Relaxed structures from a DFT study of Si on C's site near the interface of nitrided SiO2 on the polar faces of 4H-SiC

They can include metastable forms and reference structures, such as a clean host or a free molecule. Learned potentials proposed many of the starting structures, and made any amorphous part.

A periodic cell (C82H3N13O62Si123, charge +2), relaxed in r2SCAN:
283
Lattice="11.0972 0 0 -0.4268 11.089 0 -0.4669 -0.38 26.8402" pbc="T T T"
Si 5.002 7.65 0.391
C 7.961 0.653 0.548
C 3.173 7.207 0.529
C 6.404 6.38 0.563
C 2.014 2.035 0.705
C 0.172 7.928 0.679
C 10.118 2.912 0.779
C 1.191 5.022 0.846
N 4.989 1.324 0.931
N 4.185 4.249 0.943
N 8.371 8.756 0.892
N 2.43 10.226 0.95
N 10.531 10.952 0.901
N 7.09 3.549 0.965
N 9.247 5.786 0.988
N 5.355 9.313 1.096
Si 9.722 1.118 1.312
Si 1.963 8.525 1.314
Si 10.045 9.276 1.319
Si 7.162 9.971 1.323
Si 1.55 0.319 1.368
Si 6.674 1.857 1.36
Si 3.736 2.559 1.354
Si 0.745 3.306 1.419
Si 8.775 4.099 1.422
Si 5.84 4.718 1.388
Si 2.921 5.468 1.379
Si 8.058 7.038 1.375
Si 4.053 10.759 1.432
Si -0.167 6.222 1.456
Si 5.051 8.017 2.752
C 9.692 1.155 3.213
C 6.707 1.848 3.246
C 3.7 2.616 3.249
C 1.909 8.511 3.217
C 10.097 9.251 3.22
C 7.175 10.092 3.21
C 1.563 0.388 3.253
C 0.735 3.334 3.283
C 8.828 4.081 3.288
C 5.877 4.808 3.261
C 2.852 5.559 3.252
C -0.106 6.277 3.304
C 8.044 7.032 3.258
C 4.107 10.806 3.284
Si 6.272 0.155 3.916
Si 3.252 0.923 3.916
Si 0.292 1.619 3.895
Si 8.408 2.357 3.899
Si 5.424 3.067 3.902
Si 2.423 3.822 3.912
Si 10.543 4.56 3.924
Si 7.576 5.327 3.922
Si 4.532 5.874 3.895
Si 1.576 6.796 3.91
Si 9.726 7.528 3.906
Si 6.91 8.353 3.923
Si 3.533 9.144 3.935
Si 0.674 9.757 3.884
Si 8.865 10.534 3.873
C 4.582 6.087 5.739
C 6.271 0.146 5.796
C 3.281 0.898 5.795
C 0.297 1.622 5.779
C 8.409 2.361 5.785
C 5.43 3.107 5.781
C 2.445 3.853 5.786
C 10.547 4.579 5.797
C 7.562 5.337 5.794
C 1.583 6.807 5.791
C 9.693 7.546 5.788
C 6.721 8.3 5.79
C 3.687 9.032 5.799
C 0.72 9.752 5.774
C 8.84 10.5 5.765
Si 1.573 0.387 6.415
Si 9.691 1.128 6.413
Si 6.708 1.874 6.431
Si 3.723 2.622 6.425
Si 0.731 3.348 6.418
Si 8.836 4.092 6.416
Si 5.869 4.833 6.419
Si 2.858 5.582 6.413
Si -0.131 6.312 6.42
Si 7.995 7.055 6.44
Si 4.999 7.813 6.4
Si 1.987 8.527 6.449
Si 10.115 9.27 6.427
Si 7.138 10.024 6.436
Si 4.132 10.759 6.441
C 1.582 0.38 8.285
C 9.69 1.121 8.281
C 6.705 1.879 8.309
C 3.732 2.622 8.291
C 0.738 3.353 8.288
C 8.828 4.104 8.279
C 5.845 4.842 8.297
C 2.885 5.582 8.282
C -0.131 6.323 8.287
C 7.986 7.058 8.317
C 4.994 7.793 8.287
C 2 8.527 8.328
C 10.118 9.274 8.31
C 7.129 10.013 8.312
C 4.136 10.746 8.319
Si -0.118 -0.09 8.95
Si 2.034 2.095 8.899
Si 10.095 2.854 8.88
Si 7.133 3.61 8.943
Si 1.165 5.11 8.896
Si 9.271 5.817 8.947
Si 6.274 6.565 8.948
Si 7.988 0.648 8.952
Si 4.997 1.386 8.954
Si 4.145 4.344 8.954
Si 3.29 7.298 8.96
Si 0.289 8.035 8.968
Si 8.414 8.788 8.956
Si 5.42 9.512 8.954
Si 2.426 10.253 8.97
C 10.088 2.853 10.722
C -0.109 -0.081 10.847
C 7.989 0.651 10.839
C 4.993 1.383 10.84
C 2.046 2.084 10.753
C 7.138 3.615 10.831
C 1.17 5.122 10.751
C 9.274 5.816 10.84
C 6.276 6.561 10.837
C 8.416 8.795 10.84
C 5.415 9.498 10.847
C 4.149 4.345 10.855
C 3.283 7.287 10.86
C 0.28 8.033 10.867
C 2.424 10.246 10.871
Si 0.734 3.35 11.164
Si 7.992 7.063 11.449
Si 1.59 0.411 11.517
Si 9.711 1.161 11.453
Si 6.701 1.89 11.456
Si 3.705 2.617 11.474
Si 8.867 4.08 11.452
Si 5.866 4.839 11.489
Si 2.848 5.557 11.498
Si -0.118 6.291 11.502
Si 4.988 7.767 11.503
Si 1.987 8.511 11.498
Si 10.12 9.297 11.492
Si 7.121 10.015 11.469
Si 4.142 10.742 11.474
C 0.736 3.346 12.886
C 9.728 1.187 13.347
C 6.686 1.9 13.32
C 8 7.073 13.309
C 3.69 2.627 13.378
C 8.902 4.066 13.367
C 5.905 4.847 13.4
C 2.827 5.519 13.429
C -0.125 6.269 13.449
C 4.971 7.737 13.42
C 1.973 8.502 13.377
C 10.116 9.329 13.396
C 7.113 10.024 13.351
C 4.141 10.728 13.359
C 1.594 0.432 13.5
Si 0.361 1.855 13.913
Si 8.408 2.375 13.943
Si 2.216 3.753 13.902
Si -0.372 4.399 13.916
Si 7.663 5.347 13.936
Si 3.689 8.999 13.938
Si 6.259 0.175 13.961
Si 3.336 0.903 14.017
Si 5.423 3.142 14.002
Si 9.68 7.6 13.968
Si 6.701 8.278 13.984
Si 8.807 10.57 13.962
Si 4.551 5.977 14.065
Si 1.572 6.749 14.089
Si 0.724 9.759 14.083
C 0.739 3.317 15.207
O 7.953 5.471 15.549
H 6.711 8.27 15.464
O 3.638 0.979 15.641
O 8.39 2.208 15.582
O 3.499 8.958 15.561
O 8.557 10.755 15.596
N 6.306 0.422 15.704
O 4.539 5.687 15.703
N 9.512 7.794 15.679
N 5.372 3.113 15.761
N 0.749 9.443 15.829
N 1.643 6.812 15.865
Si 7.927 0.77 16.212
Si 5.057 1.473 16.305
H 0.724 3.291 16.296
Si 2.148 8.453 16.305
Si 8.993 6.337 16.439
Si 5.005 4.504 16.74
O 10.364 5.459 16.7
Si -0.609 8.791 16.708
Si 0.62 6.268 17.172
O 6.123 5.186 17.705
O 0.042 7.695 17.733
O 7.922 0.884 17.795
O 8.233 6.789 17.763
O 2.614 8.428 17.832
O 9.777 9.712 17.832
O 4.904 1.516 17.922
O 3.922 3.936 17.852
Si 6.875 6.358 18.513
O 1.175 5.662 18.597
O 5.962 7.685 18.699
Si 4.011 2.594 18.77
O 0.293 0.665 18.877
O 2.534 2.003 19.039
Si 10.021 10.474 19.229
Si 7.634 0.387 19.294
O 6.033 10.351 19.346
Si 2.488 8.859 19.367
O 2.088 10.424 19.389
Si 1.739 0.74 19.609
Si 5.545 8.844 19.748
O 9.012 -0.252 19.808
O 7.431 5.798 19.92
Si 0.693 6.387 20
O 3.96 8.779 20.024
O 10.153 6.22 20.107
O 1.45 7.839 20.102
O 7.428 1.725 20.181
O 4.684 2.806 20.223
O -0.374 9.78 20.562
Si 8.81 5.518 20.71
O 8.937 3.897 20.863
O 1.438 0.821 21.221
O 6.253 8.455 21.153
Si 7.954 2.707 21.364
O 1.202 5.655 21.373
Si 5.162 2.57 21.736
Si 0.212 10.623 21.834
O 6.574 3.34 21.978
O 5.434 1.016 22.154
O 8.559 6.136 22.181
O 7.542 10.523 22.157
O 8.734 1.868 22.522
Si 6.638 9.242 22.488
O 3.999 3.058 22.747
O 10.53 -0.024 22.795
O 1.255 9.831 22.814
Si 8.992 0.344 23.003
Si 1.336 5.752 22.959
O 5.327 9.748 23.3
Si 7.727 6.675 23.418
O 2.54 6.809 23.392
O 7.471 8.255 23.428
Si 5.282 0.189 23.531
O 1.816 4.322 23.511
O 6.24 5.967 23.538
O 0.001 6.189 23.768
O 3.724 0.158 23.888
Si 3.16 3.595 23.991
Si 2.031 10.306 24.152
O 8.632 0.009 24.573
O 4.167 4.662 24.727
O 8.6 6.434 24.735
O 6.125 0.835 24.784
Si 5.343 5.729 24.826
Si 2.859 7.427 24.822
O 2.588 8.985 24.929
O 1.515 0.074 25.142
O 2.636 2.495 25.054
Si 10.115 6.037 25.058
O -0.068 2.109 25.197
O 4.505 7.181 25.347
O 8.246 2.359 25.355
O 10.011 4.446 25.42
Si 7.593 0.847 25.497
Si 1.41 1.608 25.664
Si 9.728 2.891 25.793
O 2.153 6.59 26.017
O 6.334 5.529 26.079
O -0.438 7.179 26.116
H 0.754 4.641 26.596

A periodic cell (C82H3N13O62Si123, charge +2), relaxed in r2SCAN:
283
Lattice="11.0972 0 0 -0.4268 11.089 0 -0.4669 -0.38 26.8402" pbc="T T T"
C 7.999 0.728 0.53
C 3.228 7.268 0.512
C 6.383 6.476 0.575
C 2.025 2.064 0.701
C 0.193 7.959 0.662
N 5.428 9.643 0.713
C 10.132 2.955 0.777
Si 5.04 7.871 0.758
N 5.009 1.397 0.913
C 1.212 5.062 0.85
N 8.377 8.806 0.866
N 2.457 10.263 0.926
N 10.547 10.984 0.894
N 7.098 3.614 0.964
N 4.19 4.285 0.955
N 9.254 5.831 0.99
Si 7.12 10.045 1.201
Si 1.577 0.338 1.341
Si 9.734 1.159 1.288
Si 6.69 1.912 1.332
Si 3.752 2.593 1.34
Si 8.055 7.09 1.345
Si 1.995 8.564 1.266
Si 10.048 9.307 1.278
Si 4.147 10.78 1.302
Si 0.76 3.336 1.407
Si 8.78 4.143 1.41
Si 5.837 4.779 1.391
Si 2.945 5.51 1.387
Si -0.156 6.254 1.443
Si 5.007 7.73 2.991
C 1.582 0.381 3.241
C 9.7 1.161 3.201
C 6.721 1.857 3.231
C 3.71 2.601 3.247
C 8.006 7.052 3.244
C 1.975 8.488 3.192
C 10.121 9.248 3.199
C 7.178 10.095 3.16
C 4.154 10.77 3.222
C 0.727 3.324 3.28
C 8.828 4.099 3.287
C 5.868 4.792 3.279
C 2.826 5.507 3.277
C -0.115 6.286 3.302
Si 8.863 10.54 3.839
Si 6.292 0.158 3.884
Si 3.274 0.903 3.889
Si 0.295 1.615 3.882
Si 8.412 2.367 3.885
Si 5.431 3.063 3.893
Si 2.41 3.801 3.909
Si 10.541 4.562 3.916
Si 7.554 5.334 3.919
Si 1.584 6.772 3.911
Si 9.716 7.541 3.896
Si 6.896 8.409 3.925
Si 0.695 9.762 3.871
Si 4.496 5.849 3.996
Si 3.552 9.175 3.956
C 8.842 10.49 5.747
C 6.282 0.139 5.784
C 3.294 0.876 5.78
C 0.304 1.606 5.774
C 8.416 2.355 5.779
C 5.435 3.09 5.783
C 2.441 3.828 5.794
C 10.549 4.569 5.796
C 7.554 5.33 5.801
C 4.566 6.028 5.841
C 1.592 6.789 5.8
C 9.693 7.537 5.782
C 6.726 8.3 5.798
C 3.691 9.028 5.802
C 0.728 9.735 5.764
Si 1.584 0.372 6.404
Si 9.695 1.117 6.401
Si 6.717 1.863 6.424
Si 3.731 2.604 6.418
Si 0.732 3.333 6.416
Si 8.836 4.086 6.41
Si 5.865 4.807 6.448
Si 2.86 5.547 6.449
Si -0.127 6.297 6.416
Si 7.994 7.042 6.438
Si 5.004 7.775 6.41
Si 1.991 8.505 6.45
Si 10.115 9.258 6.414
Si 7.143 10.016 6.434
Si 4.152 10.751 6.442
C 1.587 0.366 8.28
C 9.692 1.108 8.276
C 6.71 1.866 8.309
C 3.734 2.605 8.292
C 0.735 3.338 8.291
C 8.829 4.092 8.281
C 5.853 4.819 8.323
C 2.871 5.559 8.312
C -0.134 6.31 8.289
C 7.986 7.046 8.318
C 4.994 7.781 8.299
C 2.004 8.512 8.331
C 10.121 9.263 8.304
C 7.133 10.004 8.314
C 4.143 10.734 8.321
Si -0.115 -0.103 8.944
Si 2.036 2.082 8.898
Si 10.095 2.84 8.878
Si 1.16 5.094 8.909
Si 9.272 5.802 8.948
Si 7.992 0.635 8.952
Si 5.003 1.373 8.956
Si 7.139 3.592 8.954
Si 4.147 4.325 8.965
Si 6.277 6.546 8.956
Si 3.29 7.278 8.97
Si 0.289 8.02 8.967
Si 8.417 8.774 8.954
Si 5.426 9.497 8.959
Si 2.431 10.239 8.969
C 10.086 2.839 10.724
C -0.107 -0.094 10.845
C 7.99 0.638 10.841
C 4.995 1.37 10.842
C 2.046 2.07 10.756
C 7.142 3.6 10.84
C 1.163 5.109 10.763
C 9.273 5.803 10.842
C 6.276 6.548 10.845
C 8.418 8.783 10.84
C 4.148 4.33 10.864
C 3.283 7.273 10.869
C 0.279 8.019 10.867
C 5.416 9.486 10.852
C 2.425 10.233 10.871
Si 0.73 3.338 11.171
Si 1.589 0.399 11.522
Si 9.71 1.149 11.456
Si 6.701 1.878 11.463
Si 3.703 2.604 11.482
Si 8.867 4.068 11.46
Si 5.865 4.825 11.497
Si 2.843 5.543 11.508
Si -0.122 6.279 11.511
Si 7.99 7.052 11.454
Si 4.986 7.755 11.512
Si 1.984 8.5 11.503
Si 10.119 9.286 11.495
Si 7.121 10.004 11.473
Si 4.141 10.73 11.479
C 0.737 3.328 12.892
C 9.729 1.173 13.349
C 6.688 1.887 13.324
C 8 7.061 13.312
C 3.692 2.613 13.382
C 8.905 4.052 13.372
C 5.907 4.834 13.403
C 2.827 5.505 13.435
C 4.971 7.725 13.426
C 1.971 8.488 13.379
C 10.116 9.315 13.396
C 7.113 10.01 13.354
C 4.141 10.715 13.362
C 1.595 0.418 13.502
C -0.125 6.254 13.454
Si 0.36 1.841 13.922
Si 8.408 2.361 13.949
Si 2.214 3.739 13.911
Si -0.371 4.386 13.927
Si 7.663 5.335 13.944
Si 3.685 8.987 13.947
Si 6.258 0.163 13.968
Si 3.336 0.89 14.026
Si 5.424 3.131 14.011
Si 9.678 7.588 13.977
Si 6.701 8.266 13.992
Si 8.806 10.556 13.967
Si 4.551 5.965 14.074
Si 1.569 6.738 14.099
Si 0.72 9.746 14.092
C 0.739 3.302 15.216
H 6.71 8.26 15.472
O 3.641 0.969 15.644
O 8.393 2.193 15.584
O 7.949 5.46 15.553
O 3.49 8.95 15.566
O 8.557 10.742 15.597
N 6.306 0.411 15.705
O 4.543 5.677 15.706
N 9.502 7.785 15.681
N 5.377 3.105 15.764
N 0.741 9.431 15.832
N 1.641 6.802 15.866
Si 7.927 0.756 16.22
Si 5.06 1.464 16.313
H 0.725 3.276 16.304
Si 2.141 8.442 16.317
Si 8.986 6.328 16.448
O 10.361 5.45 16.69
Si -0.62 8.781 16.716
Si 5.009 4.497 16.751
Si 0.616 6.255 17.178
O 6.124 5.18 17.714
O 0.038 7.683 17.728
O 7.917 0.871 17.796
O 3.914 3.927 17.841
O 8.224 6.781 17.767
O 2.607 8.416 17.838
O 9.758 9.693 17.838
O 4.908 1.512 17.924
Si 6.87 6.356 18.532
O 1.173 5.646 18.592
O 5.953 7.681 18.701
O 0.283 0.648 18.843
Si 3.998 2.586 18.766
O 2.519 1.986 18.988
Si 10.011 10.468 19.231
Si 7.622 0.381 19.301
O 6.023 10.343 19.342
Si 2.474 8.847 19.377
O 2.075 10.413 19.382
Si 1.725 0.734 19.583
O 9.003 -0.252 19.808
Si 5.536 8.838 19.757
O 7.428 5.804 19.936
Si 0.685 6.364 20.005
O 3.948 8.771 20.024
O 10.145 6.206 20.082
O 1.437 7.82 20.099
O 7.413 1.728 20.165
O 4.652 2.803 20.218
O -0.376 9.791 20.562
Si 8.811 5.519 20.726
O 8.923 3.896 20.866
O 1.422 0.847 21.187
O 6.24 8.45 21.157
Si 7.928 2.71 21.357
O 1.183 5.614 21.362
Si 5.135 2.585 21.737
Si 0.211 10.651 21.828
O 6.55 3.354 21.948
O 5.42 1.035 22.151
O 8.598 6.159 22.188
O 7.566 10.476 22.165
O 8.693 1.857 22.51
Si 6.62 9.223 22.505
O 3.966 3.077 22.729
O 10.531 0.013 22.784
O 1.264 9.877 22.797
Si 8.985 0.34 22.998
Si 1.319 5.761 22.953
O 2.46 6.861 23.345
O 5.317 9.778 23.287
Si 7.733 6.64 23.436
Si 5.278 0.213 23.535
O 1.816 4.351 23.539
O 6.331 5.814 23.544
O 7.402 8.208 23.451
O -0.034 6.184 23.734
O 3.724 0.185 23.906
Si 3.171 3.627 24.003
Si 2.031 10.323 24.154
O 8.639 0.032 24.574
O 4.202 4.646 24.737
Si 2.943 7.461 24.747
O 6.138 0.874 24.769
Si 5.318 5.799 24.782
O 8.62 6.473 24.76
O 2.549 8.998 24.915
O 4.552 7.246 24.968
O 1.507 0.097 25.138
O 2.645 2.514 25.057
Si 10.131 6.059 25.05
O -0.061 2.136 25.195
O 8.262 2.4 25.337
O 10.029 4.475 25.436
Si 7.603 0.891 25.483
Si 1.419 1.631 25.654
Si 9.74 2.922 25.786
O 2.3 6.624 26.005
O 6.264 5.67 26.096
O -0.366 7.184 26.104
H 0.778 4.68 26.6

A periodic cell (C82H3N13O62Si123, charge +2), relaxed in r2SCAN:
283
Lattice="11.0972 0 0 -0.4268 11.089 0 -0.4669 -0.38 26.8402" pbc="T T T"
Si 5.024 7.932 0.232
C 7.995 0.727 0.545
C 3.215 7.304 0.535
C 2.033 2.078 0.694
C 0.177 7.974 0.674
C 10.135 2.968 0.79
N 5.392 9.593 0.75
N 5.019 1.408 0.912
N 4.176 4.315 0.901
C 1.198 5.084 0.858
N 8.391 8.832 0.893
N 2.457 10.274 0.923
N 10.557 11 0.901
N 7.142 3.605 1.007
Si 5.887 4.897 0.984
N 9.194 5.861 1.008
C 6.157 6.859 1.178
Si 7.138 10.049 1.236
Si 9.742 1.169 1.303
Si 3.769 2.626 1.322
Si 1.986 8.574 1.277
Si 10.064 9.326 1.304
Si 4.133 10.797 1.309
Si 1.584 0.356 1.35
Si 6.703 1.937 1.353
Si 0.765 3.35 1.411
Si 8.778 4.152 1.438
Si 2.95 5.519 1.377
Si 8.034 7.157 1.449
Si -0.182 6.272 1.456
Si 5.344 7.512 2.781
C 1.612 0.392 3.241
C 9.719 1.171 3.21
C 6.736 1.88 3.242
C 3.738 2.609 3.232
C 5.908 4.88 3.215
C 2.006 8.485 3.188
C 10.163 9.267 3.216
C 7.2 10.11 3.173
C 4.197 10.727 3.208
C 0.746 3.331 3.281
C 8.856 4.111 3.305
C 2.848 5.51 3.267
C -0.081 6.291 3.308
C 8.121 7.08 3.319
Si 6.315 0.167 3.894
Si 3.31 0.891 3.884
Si 0.321 1.621 3.888
Si 8.438 2.382 3.898
Si 5.447 3.112 3.878
Si 2.428 3.793 3.909
Si 10.567 4.572 3.93
Si 7.592 5.358 3.929
Si 1.606 6.771 3.908
Si 9.786 7.555 3.936
Si 3.625 9.085 3.872
Si 0.741 9.767 3.876
Si 8.899 10.549 3.852
Si 4.488 5.785 4
Si 6.973 8.409 3.969
C 3.747 9.002 5.737
C 6.312 0.149 5.782
C 3.329 0.881 5.769
C 0.333 1.615 5.776
C 8.444 2.366 5.785
C 5.461 3.109 5.77
C 2.469 3.836 5.789
C 10.579 4.58 5.805
C 7.588 5.346 5.809
C 4.59 6.052 5.81
C 1.618 6.793 5.792
C 9.741 7.552 5.811
C 6.759 8.311 5.819
C 0.768 9.745 5.765
C 8.873 10.498 5.755
Si 1.615 0.382 6.404
Si 9.723 1.128 6.408
Si 6.742 1.877 6.422
Si 3.76 2.612 6.414
Si 0.757 3.341 6.421
Si 8.865 4.098 6.419
Si 5.903 4.821 6.442
Si 2.878 5.559 6.447
Si -0.096 6.308 6.432
Si 5.043 7.789 6.411
Si 2.031 8.509 6.429
Si 10.156 9.273 6.428
Si 7.176 10.031 6.446
Si 4.184 10.747 6.415
Si 8.036 7.056 6.451
C 1.615 0.376 8.276
C 9.719 1.118 8.278
C 6.733 1.876 8.304
C 3.761 2.612 8.285
C 0.762 3.346 8.292
C 8.855 4.102 8.285
C 5.875 4.832 8.313
C 2.9 5.567 8.305
C -0.102 6.317 8.297
C 8.016 7.057 8.326
C 5.021 7.786 8.293
C 2.038 8.52 8.313
C 10.152 9.276 8.31
C 7.16 10.015 8.317
C 4.168 10.731 8.3
Si -0.087 -0.09 8.948
Si 5.026 1.377 8.944
Si 2.061 2.09 8.897
Si 10.12 2.85 8.882
Si 1.186 5.102 8.911
Si 8.017 0.648 8.953
Si 7.162 3.603 8.951
Si 4.171 4.333 8.96
Si 9.299 5.813 8.954
Si 6.304 6.557 8.956
Si 3.316 7.288 8.965
Si 0.32 8.032 8.964
Si 8.446 8.787 8.958
Si 5.451 9.505 8.954
Si 2.457 10.246 8.96
C 10.108 2.848 10.726
C -0.086 -0.084 10.846
C 8.012 0.647 10.84
C 5.016 1.375 10.833
C 2.067 2.079 10.752
C 7.161 3.609 10.836
C 1.187 5.116 10.763
C 9.295 5.812 10.846
C 6.297 6.557 10.842
C 8.44 8.792 10.841
C 5.438 9.493 10.845
C 4.169 4.337 10.858
C 3.304 7.281 10.863
C 0.304 8.029 10.864
C 2.447 10.239 10.864
Si 0.754 3.344 11.17
Si 1.612 0.405 11.515
Si 9.733 1.157 11.457
Si 6.722 1.884 11.456
Si 3.726 2.609 11.473
Si 8.888 4.076 11.46
Si 5.886 4.832 11.491
Si 2.867 5.55 11.502
Si -0.099 6.288 11.508
Si 8.012 7.06 11.452
Si 5.008 7.762 11.506
Si 2.008 8.507 11.499
Si 10.143 9.294 11.492
Si 7.143 10.011 11.469
Si 4.162 10.735 11.471
C 0.752 3.339 12.892
C 6.703 1.894 13.319
C 8.014 7.069 13.31
C 7.13 10.019 13.35
C 9.745 1.182 13.351
C 3.707 2.62 13.374
C 8.918 4.062 13.376
C 5.919 4.841 13.397
C 2.842 5.514 13.431
C 4.986 7.734 13.421
C 1.986 8.496 13.378
C 10.131 9.324 13.396
C 4.156 10.72 13.355
C 1.61 0.426 13.497
C -0.112 6.265 13.454
Si 0.378 1.849 13.917
Si 8.423 2.369 13.947
Si 2.233 3.747 13.904
Si -0.356 4.395 13.923
Si 7.672 5.344 13.938
Si 3.701 8.993 13.942
Si 6.274 0.169 13.957
Si 3.351 0.896 14.011
Si 5.439 3.136 14.001
Si 9.69 7.597 13.974
Si 6.715 8.275 13.985
Si 8.822 10.565 13.964
Si 4.566 5.973 14.064
Si 1.583 6.744 14.092
Si 0.736 9.754 14.085
C 0.759 3.312 15.212
H 6.722 8.27 15.465
O 3.648 0.971 15.632
O 8.401 2.2 15.585
O 7.932 5.479 15.553
O 3.499 8.949 15.564
O 8.568 10.749 15.598
N 6.315 0.415 15.697
O 4.551 5.684 15.699
N 9.498 7.803 15.682
N 5.386 3.108 15.758
N 0.749 9.438 15.83
N 1.637 6.805 15.867
Si 7.934 0.762 16.215
Si 5.066 1.466 16.296
H 0.746 3.285 16.301
Si 2.146 8.444 16.307
Si 8.969 6.347 16.445
Si 5.007 4.499 16.737
O 10.342 5.463 16.681
Si -0.619 8.8 16.711
Si 0.597 6.265 17.166
O 6.108 5.185 17.719
O 0.023 7.693 17.727
O 7.91 0.872 17.796
O 3.905 3.924 17.825
O 8.208 6.788 17.773
O 2.607 8.41 17.833
O 9.777 9.718 17.843
O 4.897 1.504 17.908
Si 6.846 6.368 18.527
O 1.109 5.658 18.603
Si 3.987 2.58 18.74
O 5.926 7.692 18.702
O 0.247 0.687 18.893
O 2.505 1.995 18.99
Si 9.992 10.484 19.245
Si 7.6 0.381 19.294
O 5.995 10.35 19.347
O 2.043 10.423 19.349
Si 2.45 8.86 19.361
Si 1.711 0.745 19.591
O 8.972 -0.266 19.813
Si 5.505 8.846 19.759
O 7.378 5.827 19.949
Si 0.615 6.412 19.988
O 3.917 8.786 20.033
O 10.072 6.248 20.134
O 1.391 7.855 20.084
O 7.384 1.72 20.174
O 4.656 2.781 20.19
O -0.398 9.806 20.582
Si 8.744 5.524 20.754
O 8.869 3.898 20.873
O 1.451 0.832 21.209
O 6.208 8.456 21.165
O 1.124 5.679 21.348
Si 7.886 2.703 21.367
Si 5.094 2.55 21.714
Si 0.207 10.654 21.843
O 6.498 3.334 21.97
O 5.396 1.009 22.156
O 8.471 6.084 22.249
O 7.579 10.443 22.192
O 8.655 1.847 22.518
Si 6.608 9.21 22.516
O 3.868 3.01 22.659
O 10.532 0.04 22.798
O 1.246 9.856 22.82
Si 1.217 5.745 22.935
Si 8.978 0.339 23.014
O 5.312 9.764 23.317
O 1.601 4.253 23.402
O 2.428 6.783 23.382
Si 7.649 6.603 23.508
O 7.348 8.173 23.478
Si 5.27 0.203 23.55
O 6.225 5.829 23.718
O -0.099 6.222 23.75
O 3.718 0.163 23.934
Si 2.979 3.571 23.859
Si 2.027 10.3 24.167
O 3.871 4.766 24.491
O 8.63 0.033 24.589
O 6.13 0.869 24.779
O 8.538 6.422 24.829
Si 2.839 7.388 24.789
Si 5.204 5.515 24.892
O 2.602 8.957 24.897
O 2.559 2.488 24.977
Si 10.078 6.06 25.083
O 1.5 0.053 25.166
O -0.105 2.09 25.203
O 8.246 2.402 25.348
O 4.513 7.136 25.328
O 10.031 4.468 25.441
Si 7.595 0.893 25.5
Si 1.38 1.6 25.655
Si 9.723 2.917 25.803
O 2.17 6.614 26.043
O -0.431 7.206 26.113
O 5.805 4.839 26.173
H 0.763 4.692 26.609
